Bᵢ migration in cobalt (space group P6₃/mmc) (ferromagnetic, at the highest saddle for diffusion within the (001) plane, B next to 6 Co) was studied in RPBE, where its lower vibrational energy ħω of B perpendicular to the migration path (host atoms fixed) equals 55 meV and its higher B vibrational frequency ħω normal to the jump path in a rigid host lattice equals 112 meV.